DFT results

Sr4CdSi7 [Fmm2] | DFT-r2SCAN | B0: 56 GPa